DFT results

GGA-PBEsol predicts that tetragonal Al2InNP2 (I-4m2) (under +1.5% shear between [100] and [001]) has a calculated bandgap of 0.32 eV. r²SCAN predicts that orthorhombic AgGa3Sc2 (Pmm2) (under an applied pressure of 16 GPa) has a length of lattice vector a of 3.017 Å, a lattice parameter b of 4.261 Å, a lattice constant c of 7.347 Å, a mass density of 7.154 g cm⁻³, a mean nearest-neighbour distance of 2.566 Å and a volume change of -12.51 %. MACE-MPA-0+D3(BJ) (machine-learned potential) predicts that Ga2TeS (P63mc) (+0.8% biaxial strain in the (0001) plane) has a lowest ω_opt(Γ) (< 0 if imaginary) of 21.78 1/cm. GGA-PBEsol gives tetragonal OPoSr2 (P4/nmm) (under +4.5% shear between [001] and [110]) a calculated min. direct gap of 1.669 eV.